Formula	Space group	System	Theory	Remark	Work function Φ [eV]
Y2ScGaN4	C2/m	(010) surface, 4.9 Å film	r2SCAN+D3(BJ)	-	3.6
Ca₅PdAg₄	P4/mmm	(101) surface plane, 3.5 Å thick	r2SCAN+D3(BJ)	-	3.1
NiFe	I4₁/amd	(101) surface plane, 12.5 Å thick	DFT-HSE06	-	4.0
Hf₃Ti₂Se₈Te₂	-	Sb atom occupying a Se lattice site (site 1 of 8) in a sheet, site fraction 1/16	DFT (LDA)	-	5.5
Zr₂ZnN	R3̄m	(112̄0) surface plane, 4.9 Å thick	DFT-r2SCAN	-	3.5
Ti₃MoRh	Cmcm	(001) surface plane, 8.8 Å thick	TM	-	4.5
Zr₃VS₈	R3̄m	two-dimensional structure, 2 layers thick	PBEsol+SOC	-	5.9
PdZrSb₂	P4/nmm	(100) surface plane, 8.5 Å thick	DFT-HSE06	-	4.5
LaNi2GeN	Cmcm	(100) surface, 3.7 Å film	DFT-PBEsol	-	3.4
Y₂NiZn	-	thin film exposing the (110) face, thickness of about 10 Å, with substitution of the outermost Y by Lu	DFT-r2SCAN	-	3.4
Ca₆Pd₅Ag	-	thin film exposing the (010) face, ~15 Å slab cut parallel to {110} of the cubic parent structure, with La occupying the outermost Ca sites	DFT-PBEsol	-	2.8
Zr₄CSb₂As	-	thin film exposing the (112̄0) face, thickness of about 7 Å, with substitution of the outermost Sb by Bi	DFT-PBEsol	-	4.0
Sc₇Rh₂Se₂	-	thin film exposing the (010) face, thickness: approx. 14 Å, indexing: ordered cell	vdW-DF2	-	4.1
EuHg₃	P6₃/mmc	(0001) surface plane, 10.1 Å thick	DFT-HSE06	not the ground state	3.7
Pd₃Au₄	Immm	(010) surface plane, 3.9 Å thick	DFT-HSE06	-	5.0
Y₂Pt₆Si	R3̄m	(0001) surface plane, 17.3 Å thick	DFT-HSE06	-	4.8
Fe₄Pd₄Ni₅	I4/m	(100) surface plane, 14.0 Å thick	DFT-r2SCAN	-	4.5
TaW₄Mo₄	-	thin film exposing the (100) face, thickness: approx. 10 Å, indexing: ordered cell	DFT-PBEsol	-	4.2
UHg₂	P6/mmm	(112̄0) surface plane, 7.6 Å thick	DFT-r2SCAN	-	4.0
RhSb	Pnma	(001) surface plane, 9.5 Å thick	HSEsol	doubtful	4.9
Li2OsCl6	R-3	sheet, 2 layers	r2SCAN+rVV10	-	6.3
AlB7N4P4	Cm	sheet, 1 layer	r2SCAN+D4	doubtful: the k-mesh, or the interpolation on it, may be too coarse	5.2
Hf2TaS5Te	Cm	sheet, 2 layers	rVV10	doubtful	4.9
Rh₅Pt₃	P4/mmm	(110) surface plane, 5.7 Å thick	DFT-HSE06	-	5.3
Pt₂Sn₅	-	thin film exposing the (101̄1) face, thickness of about 8 Å, with substitution of the outermost Sn by Pb	DFT-r2SCAN	-	4.0
BaCuSn	P4/nmm	(100) surface plane, 7.0 Å thick	DFT-r2SCAN	-	2.7
Pt2ZnGe2	-	(11-20) film, about 9 Å thick (on the ordered crystal's own axes)	HISS	-	4.6
V₅Cr₄	I4/mmm	(110) surface plane, 6.1 Å thick	DFT-HSE06	-	5.0
cobalt arsenide sulfide (CoAsS)	Pmn2₁	(010) surface plane, 9.1 Å thick	DFT-PBEsol	-	4.6
NbCuTe2	P21/m	(001) surface, 20.6 Å film	DFT-PBEsol	-	4.2
Sr2NiGe2	C2/m	(010) surface, 6.4 Å film	DFT-r2SCAN	-	3.3
NiAg₂Cu₄	I4mm	(100) surface plane, 6.9 Å thick	TM	doubtful: the cells may differ in a second way, such as a distortion that only some of them made, so their differences needn't come from the stated change	4.3